Calculated properties

According to r²SCAN+rVV10, ZnBeSe2 (I-42d) (temperature: 300) has a lattice contribution to the c-axis thermal conductivity at 300 K from Boltzmann transport theory at the r2SCAN level of 18.14 W m-1 K-1.

At the r²SCAN+rVV10 level, TlBiS4 (Pcca) (temperature: 300) shows a lattice contribution to the c-axis thermal conductivity at 300 K from Boltzmann transport theory at the r2SCAN level of 0.81 W m-1 K-1.

According to r²SCAN+rVV10, ordered Hg0.75Zn0.25S (I-42m) (temperature: 300) has a lattice contribution to the c-axis thermal conductivity at 300 K from Boltzmann transport theory at the r2SCAN level of 0.40 W m-1 K-1.

At the r2SCAN level, α-CsSb (temperature: 300) shows a lattice contribution to the c-axis thermal conductivity at 300 K from Boltzmann transport theory at the r2SCAN level of 0.20 W m-1 K-1.

At the r2SCAN level, Tl2La2GeSiO8 (P21) (temperature: 300) shows a lattice contribution to the c-axis thermal conductivity at 300 K from Boltzmann transport theory at the r2SCAN level of 1.48 W m-1 K-1.

According to r2SCAN, Cs8SnSb4 (Fd-3m) (temperature: 300) has a lattice contribution to the c-axis thermal conductivity at 300 K from Boltzmann transport theory at the r2SCAN level of 0.36 W m-1 K-1.

According to r²SCAN+rVV10, MoO2 (P6_3/mmc) (temperature: 300) has a lattice contribution to the c-axis thermal conductivity at 300 K from Boltzmann transport theory at the r2SCAN level of 4.02 W m-1 K-1.

According to r²SCAN+rVV10, Ag3TaTe4 (P-43m) (temperature: 300) has a lattice contribution to the c-axis thermal conductivity at 300 K from Boltzmann transport theory at the r2SCAN level of 2.18 W m-1 K-1.

According to r2SCAN, SbAs3O6 (P213) (temperature: 300) has a lattice contribution to the c-axis thermal conductivity at 300 K from Boltzmann transport theory at the r2SCAN level of 0.38 W m-1 K-1.

At the r²SCAN+rVV10 level, Te8S (C2) (temperature: 300) shows a lattice contribution to the c-axis thermal conductivity at 300 K from Boltzmann transport theory at the r2SCAN level of 1.50 W m-1 K-1.

According to r²SCAN+rVV10, AlGe2Si2As (P3m1) (temperature: 300) has a lattice contribution to the c-axis thermal conductivity at 300 K from Boltzmann transport theory at the r2SCAN level of 82.77 W m-1 K-1 and an isotope effect P = κ_pure/κ_nat − 1 on the lattice thermal conductivity at 300 K in vdW-corrected r2SCAN of 22.5 %.

At the r2SCAN level, AgCuSc2Te4 (P3m1) (temperature: 300) shows a lattice contribution to the c-axis thermal conductivity at 300 K from Boltzmann transport theory at the r2SCAN level of 0.90 W m-1 K-1.

At the r2SCAN level, Ag2CdGeS4 (I-42m) (temperature: 300) shows a lattice contribution to the c-axis thermal conductivity at 300 K from Boltzmann transport theory at the r2SCAN level of 0.47 W m-1 K-1.

According to r²SCAN+rVV10, Cs2Ag2Cu2TaVTe8 (P21) (temperature: 300) has a lattice contribution to the c-axis thermal conductivity at 300 K from Boltzmann transport theory at the r2SCAN level of 0.28 W m-1 K-1.

According to r²SCAN+rVV10, RhIrS3 (R-3) (temperature: 300, grain: 20) has a lattice contribution to the c-axis thermal conductivity at 300 K from Boltzmann transport theory at the r2SCAN level of 24.67 W m-1 K-1.

According to r2SCAN, Ag2GeO3 (P2_12_12_1) (temperature: 300) has a lattice contribution to the c-axis thermal conductivity at 300 K from Boltzmann transport theory at the r2SCAN level of 1.49 W m-1 K-1.

At the r²SCAN+rVV10 level, LiScS2 (P3m1) (temperature: 300, grain: 20) shows a lattice contribution to the c-axis thermal conductivity at 300 K from Boltzmann transport theory at the r2SCAN level of 6.43 W m-1 K-1.

At the r2SCAN level, CdIr2Se4 (Fd-3m) (temperature: 300) shows a lattice contribution to the c-axis thermal conductivity at 300 K from Boltzmann transport theory at the r2SCAN level of 15.24 W m-1 K-1.

According to r2SCAN, PtGe2O6 (P4_2/mnm) (temperature: 300) has a lattice contribution to the c-axis thermal conductivity at 300 K from Boltzmann transport theory at the r2SCAN level of 44.21 W m-1 K-1 and a lattice thermal conductivity enhancement on isotopic purification at 300 K (r2SCAN) of 3.4 %.

According to r2SCAN, AgInGeTe4 (I-4) (temperature: 300) has a lattice contribution to the c-axis thermal conductivity at 300 K from Boltzmann transport theory at the r2SCAN level of 2.22 W m-1 K-1.

At the r²SCAN+rVV10 level, LiAlTe2 (I-42d) (temperature: 300) shows a lattice contribution to the c-axis thermal conductivity at 300 K from Boltzmann transport theory at the r2SCAN level of 7.51 W m-1 K-1.

According to r²SCAN+rVV10, Cs2PdC2 (P-3m1) (temperature: 300) has a lattice contribution to the c-axis thermal conductivity at 300 K from Boltzmann transport theory at the r2SCAN level of 12.58 W m-1 K-1.

According to r²SCAN+rVV10, K3InP2 (Ibam) (temperature: 300) has a lattice contribution to the c-axis thermal conductivity at 300 K from Boltzmann transport theory at the r2SCAN level of 1.31 W m-1 K-1.

At the r2SCAN level, Li2LuYFe2H12 (I-42d) (temperature: 300) shows a lattice contribution to the c-axis thermal conductivity at 300 K from Boltzmann transport theory at the r2SCAN level of 3.33 W m-1 K-1.

At the r²SCAN+rVV10 level, KBaHgAs (F-43m) (temperature: 300) shows a lattice contribution to the c-axis thermal conductivity at 300 K from Boltzmann transport theory at the r2SCAN level of 0.47 W m-1 K-1.

According to r²SCAN+rVV10, Cs4In2BiSb3 (Cmcm) (temperature: 300) has a lattice contribution to the c-axis thermal conductivity at 300 K from Boltzmann transport theory at the r2SCAN level of 0.27 W m-1 K-1.

According to r2SCAN, NaMgAlAs2 (P2/m) (temperature: 300) has a lattice contribution to the c-axis thermal conductivity at 300 K from Boltzmann transport theory at the r2SCAN level of 1.25 W m-1 K-1.

At the r2SCAN level, CsLu(SeO3)Br2 (P2_1/c) (temperature: 300) shows a lattice contribution to the c-axis thermal conductivity at 300 K from Boltzmann transport theory at the r2SCAN level of 0.22 W m-1 K-1.

According to r2SCAN, ZnSiN2 (I-42d) (temperature: 300) has a lattice contribution to the c-axis thermal conductivity at 300 K from Boltzmann transport theory at the r2SCAN level of 57.88 W m-1 K-1.

At the r2SCAN level, Tl2GaGe2Si2BO12 (I-4) (temperature: 300) shows a lattice contribution to the c-axis thermal conductivity at 300 K from Boltzmann transport theory at the r2SCAN level of 0.92 W m-1 K-1.

According to r²SCAN+rVV10, ordered Sn0.5Ge0.5Te (R3m) (temperature: 300) has a lattice contribution to the c-axis thermal conductivity at 300 K from Boltzmann transport theory at the r2SCAN level of 1.40 W m-1 K-1.

According to r²SCAN+rVV10, SrThAs2 (Fd-3m) (temperature: 300, grain: 50) has a lattice contribution to the c-axis thermal conductivity at 300 K from Boltzmann transport theory at the r2SCAN level of 6.65 W m-1 K-1 and a phonon thermal conductivity at 50 nm grain size normalized to the bulk value (r2SCAN with dispersion, 300 K) of 42 %.